First-principles data

| formula | functional | calculated excess of the least direct gap over the band gap by G0W0 with spin-orbit coupling [eV] |
|---|---|---|
| PbFCl-type lanthanum fluoride sulfide | G₀W₀@r2SCAN (with r2SCAN's spin-orbit coupling added) | 0.00 |